{"formula": "diamond (carbon)", "case": "substitutional chromium impurity (Cr_C), charge state 0, 2 unpaired spins", "xc": "PBEsol", "remark": "from a small supercell, whose images affect the defect strongly", "distance from Cr to C (the 4 nearest C) [Å]": 1.77, "stretching force constant between Cr and C (the 4 nearest C) [eV/Å²]": 28.1}